{"formula": "amorphous ZrO2", "case": "one H2 molecule, at one cell's bottleneck, in a ring of 4 Zr and 4 O atoms, centred 1.55 Å from the nearest atom of the undisturbed glass, closest contact H to O 1.33 Å", "xc": "rev-vdW-DF2 on r2SCAN+rVV10 geometries", "remark": "not checked against measurements; a learned potential made the glass; for the intact gas, which may also react with the glass", "activation energy for permeation, from the gas phase to the top of the easiest path through the glass [eV]": 1.68, "activation energy for diffusion, from the most stable site to the top of the easiest path through the glass [eV]": 1.58}
{"formula": "a-SiN:H with 20 at.% H (Si44N62H26 model)", "case": "one CH4 molecule", "xc": "rev-vdW-DF2 on r2SCAN+rVV10 geometries", "remark": "not checked against measurements; the glass is a bond-switching model", "permeation energy barrier ΔE_perm (top of the easiest pathway through the glass, with the free gas as zero), median value for 5 cells [eV]": 3.70, "median diffusion activation energy ED (5 cells, maximum along the most favourable pathway through the glass, measured from the most stable site) [eV]": 3.17}